Calculated properties

4H-silicon carbide in P6₃mc, no. 186, nearest-neighbor O_C–O_C pair, 4H polytype, charge +1, spin 1/2, on the hexagonal site of C and the hexagonal site of C, about C1 symmetry, nucleus: C with 4 Si at 1.87 to 1.89 Å, 1.87 Å from the atom with the most spin; HSE06 (remark: this charge is never the stable one); ¹³C hyperfine tensor eigenvalue with the smallest absolute value: 30.0 MHz; middle principal component of the carbon-13 HFC tensor (ordered by magnitude): 30.6 MHz; ¹³C hyperfine principal value Azz (largest in magnitude): 47.2 MHz; part of the ¹³C hyperfine constant a_iso due to core-electron spin polarization: -4.61 MHz